## Lu5Se4S (I4/mmm), -2% biaxial strain in the (001) plane
DFT-PBEsol results
density of states within about 0.2 eV of the Fermi level: 0.336 states/eV per atom
mean in-plane stress, positive in tension: -4.355 GPa

## Ca2MnSe3 (Cmcm), spins alternating (001) planes
DFT-PBEsol results
volume: 24.2 Å³ per atom

## YGa (Cmcm)
AM05 results
density of states within about 0.2 eV of the Fermi level: 0.882 states/eV per atom
mean Fermi velocity: 2.938 10⁵ m/s

## Li4CoN2 (Immm)
PET-OMat-S (machine-learned potential) results
bulk modulus: 50 GPa

## Cu6In2SnSb (Pmm2)
optB86b-vdW results
density of states within about 0.2 eV of the Fermi level: 0.315 states/eV per atom

## 2H-WTe2 (P63/mmc), at 4 GPa
r²SCAN+rVV10 results
lattice constant a: 3.486 Å
lattice constant c: 13.59 Å
density: 10.19 g/cm³
mean distance to the nearest neighbour: 2.707 Å
shortest distance from W to its first shell of neighbours: 2.707 Å
longest distance from W to its first shell of neighbours: 2.707 Å
experiment: WTe2 (Pmn21) at ambient pressure: density 9.43 g/cm³

## CSi7 (I-42m)
DFT-PBEsol results
volume: 17.1 Å³ per atom

## As2Se3 (arsenic triselenide) (Pnma)
HSE06+D3(BJ) results
calculated smallest direct gap: 1.364 eV
experiment: As2Se3 (phase not stated): smallest direct gap 2.0 eV (single crystal, 300 K, optical absorption)

## As4SO7 (P-1), at 3 GPa
sX-LDA results
calculated smallest direct gap: 3.564 eV

## Nb2TiVO8 (Cmmm)
PET-OMat-S (machine-learned potential) results
volume: 11.6 Å³ per atom

## TiNb2MoS8 (Imm2)
r²SCAN+rVV10 results
density of states within about 0.4 eV of the Fermi level: 0.614 states/eV per atom

## AlTe (Fm-3m)
DFT-HSE06 results
volume: 24.5 Å³ per atom

## Li4MnPd5 (P4/mmm)
DFT-r2SCAN results
remark: not the ground state
bulk modulus: 90 GPa

## ScAgOSe (P4/nmm)
HLE17 results
calculated smallest direct gap: 1.821 eV

## CrWN2 (Cm)
OFR2 results
density of states within about 0.4 eV of the Fermi level: 0.404 states/eV per atom
largest spin moment on one atom: 2.564 μB

## Nb2MnSe4 (C2/m), no spin
AM05 results
density of states within about 0.4 eV of the Fermi level: 0.893 states/eV per atom

## MgZnTe2O8 (P2), on the lattice of MgZnW2O8
DFT-PBEsol results
remark: without LO-TO splitting
highest zone-center phonon: 778 cm⁻¹

## Nb2Mo3Se10 (Cm)
rVV10 results
volume: 21.8 Å³ per atom

## CeGaO3 (cerium gallate) (Pm-3m)
DFT-r2SCAN results
remark: doubtful: the run may have ended in a false, metastable or unconverged electronic or spin state
onset of strong absorption (10 per μm): 3.811 eV
reflectance at 589 nm: 14.66 %
refractive index at 589 nm: 2.241
extinction coefficient at 589 nm: 0.000
refractive index at 193 nm: 2.578
extinction coefficient at 193 nm: 0.775

## VS2 (vanadium disulfide) (P6_3/mmc), on the lattice of NbS2
PBEsol+DMFT results
largest lasting moment of a d shell in the paramagnet: 0.611 μB
largest instantaneous moment of a d shell: 1.858 μB
mass enhancement of the quasiparticles: 1.589

## Ca2MnBr6 (R-3)
PBEsol+DMFT results
calculated band gap: 4.77 eV

## LiPt4PdSb (P4/mmm)
DFT-r2SCAN results
volume: 16.5 Å³ per atom

## β-dimolybdenum nitride, +3.6% shear strain between [110] and [001]
SCAN results
density of states within about 0.2 eV of the Fermi level: 0.650 states/eV per atom

## CdGe3Se2Te2 (R3m)
DFT-r2SCAN results
density: 5.993 g/cm³
mean distance to the nearest neighbour: 2.762 Å
lattice constant a: 4.132 Å
lattice constant c: 41.79 Å
mean distance from the Ge site to its 6 nearest neighbours: 2.962 Å

## Au8Zn2In (C2/m)
DFT-PBEsol results
volume: 16.8 Å³ per atom

## Ta3TiMo2Pt2 (I4mm)
DFT (LDA) results
density of states within about 0.2 eV of the Fermi level: 0.764 states/eV per atom

## YScAu2Si2 (P3m1)
PET-MAD-S 1.6 (machine-learned potential) results
shear modulus (Hill average): 52.02 GPa
Young's modulus (Hill average): 133.6 GPa
elastic constant C11: 200.0 GPa
elastic constant C12: 93.13 GPa
elastic constant C13: 73.11 GPa
elastic constant C33: 108.8 GPa

## brookite titanium dioxide
DFT-PBEsol results
electron effective mass: 1.37 electron masses
experiment: TiO2 (anatase, I41/amd): electron mass 1 m_e (approximate)

## Mn3CoAl4 (P4/mmm)
DFT (LDA) results
magnetic moment: 0.85 μB per atom

## LiLa2AgO2Te2 (P-4m2)
r²SCAN+D4 results
hole mass (harmonic mean over directions): 0.464 m_e

## CsTaCl6 (cesium hexachlorotantalate) (C2/m)
DFT-r2SCAN results
remark: doubtful
hole mass (harmonic mean over directions): 3.317 m_e

## CsRbBr2Cl4 (R-3m)
PET-MAD-S 1.6 (machine-learned potential) results
formation energy: -1.30 eV per atom